Calculated properties

Formula & Symmetry & System & expt. & Theory & Remark & Result \\
\hline
AgPd$_{2}$MgCa$_{3}$ & Cmcm, no. 63 & - & - & r2SCAN, Reuss's bound at 300 K & - & r2SCAN Reuss-averaged bulk modulus at room temperature 47.8 GPa \\
NaB5C10N5 & Cm & - & - & r²SCAN & - & total magnetic moment per atom 0.0 Bohr magnetons per atom \\
alpha-aluminium oxide & - & temperature: 600 & - & r²SCAN & - & largest eigenvalue of κ$_{lat}$ (r2SCAN, phonon BTE, T = 600 K) 16.61 W/(m K); isotopically pure average lattice thermal conductivity at 600 K (r2SCAN, BTE) 15.86 W/(m K); four-phonon contribution to the total scattering rate of heat-carrying phonons at 600 K (BTE, r2SCAN) 7.0 %; thermal-conductivity-weighted median phonon mean free path at 600 K from r2SCAN BTE calculations 15.2 nm; lattice contribution to the thermal conductivity along a at 600 K (Boltzmann transport, r2SCAN functional) 15.47 W/(m K); BTE-calculated b-direction phonon thermal conductivity κ$_{ph}$ at 600 K in r2SCAN 15.47 W/(m K) \\
Zn2PI & I-42d & - & - & r2SCAN+rVV10 & - & total magnetic moment per atom 0.0 Bohr magnetons per atom \\
ReGe2 & C2/m & - & - & r²SCAN & - & electronic density of states at the Fermi level N(E$_{F}$) 0.38 per eV per atom \\
WAs$_{2}$Te$_{2}$ & P3m1, no. 156 & - & - & r2SCAN+rVV10 & - & cell volume per atom 26 Å³ per atom \\
Cd$_{3}$Mg$_{2}$Sr & P6/mmm, no. 191 & - & - & r²SCAN & - & mass per unit volume 5.19 g/cc; signed distance to the hull of all other phases (positive above) 14 meV/atom; E$_{coh}$ per atom 1.64 eV/atom; electronic density of states at the Fermi level N(E$_{F}$) 0.39 per eV per atom \\
Ac$_{2}$O$_{2}$S & P$\bar{3}$m1, no. 164 & - & - & r²SCAN & - & total magnetic moment per atom 0.0 Bohr magnetons per atom \\
BiSnTe3 & R-3 & - & - & r2SCAN+rVV10 & - & E$_{f}$ -0.2 eV/atom \\
Li3Ti5Co3Ni2Ge5 & C2 & - & - & Boltzmann transport at a constant relaxation time (r2SCAN's bands fitted to HSE06's, with spin-orbit coupling) & - & conductivity effective mass m*$_{c}$ at 600 K for a hole concentration of 10²¹ cm⁻³ 2.48 m0; CRTA Seebeck coefficient α at a p-type doping level of 10²¹ cm⁻³ and 600 K 235 μV/K; ratio of the maximum n-type power factor along the best axis to the worst-axis power factor at the same carrier concentration and 600 K 3.5; p-type power factor anisotropy at 600 K (best-axis peak over worst-axis value at the same doping) 1.3; electron complexity factor at 600 K and n = 10²¹ cm⁻³ 1.2; hole complexity factor at 600 K and p = 10²¹ cm⁻³ 4.2 \\
Li2AuAlAs2 & Pna21 & (100) surface & - & r²SCAN & - & surface energy 0.6 J m-2 \\
Sn$_{2}$PbPoTe$_{2}$ & Pnma, no. 62 & - & - & r2SCAN+rVV10 & - & E$_{f}$ -0.3 eV/atom \\
VBO4 & I41/amd & carriers: holes & - & PBEsol, with HSE06's band energies & - & relative contribution of acoustic modes to the resistivity of holes, to the nearest 5% 5 %; hole DOS effective mass from the HSE06 band structure 3.19 m0 \\
Ca3LaBiTe3 & P4/mmm & - & - & r²SCAN & - & E$_{f}$ -1.7 eV/atom \\
Ca$_{5}$P$_{8}$ & C2/m, no. 12 & - & - & Boltzmann equation in the hybrid HSE06 & - & off-diagonal share of the lattice thermal conductivity at room temperature in an HSE06 BTE calculation 5.70 %; ratio of maximum to minimum directional lattice thermal conductivity at room temperature from the Boltzmann transport equation with HSE06 1.31; lowest principal lattice thermal conductivity (LTC) at room temperature from an HSE06 phonon BTE calculation 4.07 W/(m K); HSE06 average phonon linewidth-to-frequency ratio at room temperature 1.6 %; average lattice thermal conductivity at room temperature (HSE06) 4.52 W/(m K) \\
Bi$_{6}$LaSr$_{7}$Br$_{2}$ & P4/mmm, no. 123 & - & - & r2SCAN+rVV10 & - & mass per unit volume 6.03 g/cc; signed distance to the hull of all other phases (positive above) 90 meV/atom; E$_{coh}$ per atom 3.55 eV/atom; electronic density of states at the Fermi level N(E$_{F}$) 0.49 per eV per atom \\
GaN$_{3}$ & I4/mcm, no. 140 & - & - & r2SCAN with independent particles and HSE06's gap, where absorption reaches 1 per μm & by direct transitions alone, 0.72 eV above the indirect gap & absorption onset (α = 1 μm⁻¹) 2.01 eV \\
TaHfCs$_{2}$ON$_{3}$ & Pbca, no. 61 & - & - & HSE06 & - & theoretical minimum direct band gap 3.44 eV \\
BeTi$_{3}$B$_{5}$ & Imma, no. 74 & - & - & r²SCAN & - & cell volume per atom 9 Å³ per atom \\
W5Mo & Cmmm & (001) surface & - & r2SCAN+rVV10 & - & surface energy 3.8 J m-2 \\
AuAg$_{3}$Sb$_{4}$Te$_{4}$ & Pc, no. 7 & - & - & r2SCAN+rVV10 & - & cell volume per atom 28 Å³ per atom \\
TiHf$_{5}$Ba$_{2}$Ra$_{4}$O$_{18}$ & C2/m, no. 12 & - & - & r²SCAN & - & ε$_{s}$ 84 \\
GaBa$_{5}$Sb$_{2}$N$_{2}$ & P4/mmm, no. 123 & - & - & a learned potential, on a structure that the potential relaxed and DFT didn't & - & volume after relaxation with a machine-learning interatomic potential instead of DFT 29.42 Å³ per atom; energy of formation ΔE$_{f}$ from a machine-learned interatomic potential at the geometry optimized with that potential rather than DFT -0.881 eV/atom; MLP-predicted formation energy with respect to competing phases for a structure relaxed by the MLP only, without DFT 107 meV/atom \\
SrFe2O4 & Pnma & - & - & r2SCAN+U & - & E$_{f}$ -2.1 eV/atom \\
GeSiSe4 & I-4 & - & - & HSE06 & - & theoretical energy band gap 2.5 eV \\
B$_{6}$TeO$_{12}$ & R$\bar{3}$, no. 148 & temperature: 300 & - & r²SCAN & - & largest eigenvalue of κ$_{lat}$ (r2SCAN, phonon BTE, T = 300 K) 4.90 W/(m K); isotopically pure average lattice thermal conductivity at room temperature (r2SCAN, BTE) 4.84 W/(m K); four-phonon contribution to the total scattering rate of heat-carrying phonons at room temperature (BTE, r2SCAN) 19.3 %; thermal-conductivity-weighted median phonon mean free path at room temperature from r2SCAN BTE calculations 26.7 nm; lattice contribution to the thermal conductivity along a at room temperature (Boltzmann transport, r2SCAN functional) 4.73 W/(m K); BTE-calculated b-direction phonon thermal conductivity κ$_{ph}$ at room temperature in r2SCAN 4.73 W/(m K) \\
tungstic oxide (WO$_{3}$) & Fd$\bar{3}$m, no. 227 & - & WO3 (P21/c): electronic permittivity = 5 (300 K) & r²SCAN & - & ion-clamped dielectric constant (r²SCAN) 5.34 \\
In$_{6}$Cu$_{3}$TlSiTe$_{13}$ & P1, no. 1 & - & - & Boltzmann equation in r2SCAN+rVV10 & - & proportion of κ$_{L}$ due to wave-like phonon tunnelling at room temperature (Boltzmann equation, r2SCAN) 12.00 %; ratio of largest to smallest principal lattice thermal conductivity at room temperature from the phonon Boltzmann equation at the r²SCAN level 1.24; smallest eigenvalue of the κ$_{L}$ tensor at room temperature (r2SCAN-BTE) 0.69 W/(m K); mean phonon Γ/ω at room temperature (r2SCAN BTE) 2.00 %; isotropically averaged lattice contribution to the thermal conductivity at room temperature (vdW-corrected r2SCAN) 0.77 W/(m K) \\
Al$_{3}$GaZn$_{2}$ & Cmcm, no. 63 & - & - & optB86b-vdW & - & total magnetic moment per atom 0.0 Bohr magnetons per atom \\
CuBaCsO$_{2}$ & Pnma, no. 62 & - & - & r2SCAN+U & - & bulk modulus B 47 GPa \\
Fe$_{2}$BeZnSi$_{2}$O$_{8}$ & R3, no. 146 & - & - & r2SCAN+U & - & theoretical minimum direct band gap 2.59 eV \\
GaSc$_{4}$S$_{3}$(100) slab & Pm$\bar{3}$m, no. 221 & - & - & r²SCAN & - & surface energy 0.8 J m-2 \\